Simulation summary

r2SCAN gives Rb₂AgF₆ (I4/mmm, #139) an effective mass of electrons in the (001) plane of 2.4 m0 and an electron m* (∥ c) of 7.4 m0.
r²SCAN+U+rVV10 predicts that CsPuVI6 (P312) has an effective mass of electrons in the (001) plane of 49 m0.
r²SCAN+U+rVV10 predicts that Cr3SCl7 (P3m1) has an effective mass of electrons in the (001) plane of 1.2 m0 and an electron m* (∥ c) of 9.9 m0.
r²SCAN+rVV10 gives C₆H₆BrCdNO₃ (P1̄, #2) an electron mass 10° off the [110] direction of 3.1 m0 and a me* along [11̄0] of 3.6 m0.
r²SCAN+U+rVV10 predicts that MnGa₂Cl₄ (Pbam, #55) has an electron m* (∥ c) of 0.33 m0, an electron mass parallel to the a-axis of 0.79 m0 and a me* along b of 11 m0.
r²SCAN+rVV10 gives YS2Cl2 (P-1) an electron effective mass at 7° from the a axis of 5.1 m0, an effective electron mass at 18° to the c direction of 10 m0 and an electron effective mass at 18° from the normal to the ac plane of 42 m0.
r²SCAN+rVV10 gives C₅H₄OS₃ (P2₁/c, #14) a me* along b of 4.4 m0, an electron effective mass at 4° from the a axis of 5.8 m0 and an effective electron mass at 4° to the ab-plane normal of 23 m0.
r²SCAN+rVV10 predicts that C₈H₁₆N₂O₄ (P2₁/c, #14) has an electron effective mass at 2° from the a axis of 14 m0, an effective electron mass at 2° to the ab-plane normal of 21 m0 and a me* along b of 21 m0.
r²SCAN+rVV10 gives Co(CH4N2S)2(SCN)2 (P-1) an effective electron mass at 9° to the c direction of 14 m0 and an electron effective mass at 15° from the normal to the ac plane of 48 m0.
r2SCAN predicts that SrPb2O2Se (P21/m) has an effective electron mass at 19° to the c direction of 0.35 m0, a me* along b of 0.52 m0 and an electron mass in a direction 19° away from the perpendicular to the b–c plane of 1.5 m0.
r2SCAN gives LiHf(CO₃)(PO₄) (Pmn2₁, #31) an electron m* (∥ c) of 3.4 m0 and an electron mass parallel to the a-axis of 6.7 m0.
r2SCAN predicts that Sr₃Cu₃(PO₄)₄ (P2₁/c, #14) has a me* along b of 8.9 m0.
r2SCAN predicts that RbInAs₂O₇ (P1̄, #2) has an effective electron mass at 14° to the c direction of 0.43 m0, an electron effective mass at 14° from the a axis of 0.45 m0 and an electron effective mass at 8° from the normal to the ac plane of 0.46 m0.
r2SCAN gives AgScGeS₃ (Pnma, #62) a me* along b of 0.34 m0, an electron m* (∥ c) of 0.51 m0 and an electron mass parallel to the a-axis of 1.2 m0.
r²SCAN+rVV10 predicts that TlLaI (R3̄m, #166) has an effective mass of electrons in the (001) plane of 0.65 m0 and an electron m* (∥ c) of 0.71 m0.
r2SCAN gives LiBiHfS₄ (Imma, #74) an electron mass parallel to the a-axis of 0.29 m0 and a me* along b of 1.2 m0.
r²SCAN+rVV10 predicts that Tl₂Ge₃Br₈ (C2/m, #12) has a me* along b of 0.42 m0, an electron mass 18° off the [101] direction of 0.71 m0 and an electron mass 24° off the [101̄] direction of 0.99 m0.
r²SCAN+rVV10 predicts that AuIn5Se8 (P-42m) has an effective mass of electrons in the (001) plane of 0.11 m0 and an electron m* (∥ c) of 0.12 m0.
r2SCAN gives Li₈PtO₆ (R3̄, #148) an effective mass of electrons in the (001) plane of 3.8 m0 and an electron m* (∥ c) of 3.1 m0.
r2SCAN gives LiNpNSe (R3̄m, #166) an effective mass of electrons in the (001) plane of 2.4 m0.
r²SCAN+U predicts that Li₄MnFe₃O₈ (C2/m, #12) has an effective electron mass at 21° to the ab-plane normal of 1.6 m0 and a me* along b of 3.2 m0.
r²SCAN+rVV10 gives CsMnAs (P4/nmm, #129) an effective mass of electrons in the (001) plane of 0.49 m0 and an electron m* (∥ c) of 1.2 m0.
r2SCAN gives Sr2AgO2F (R-3m) an effective mass of electrons in the (001) plane of 1.1 m0 and an electron m* (∥ c) of 0.54 m0.
r²SCAN+rVV10 predicts that Th₂H₂TeS₂ (R3̄m, #166) has an effective mass of electrons in the (001) plane of 2.3 m0 and an electron m* (∥ c) of 3.1 m0.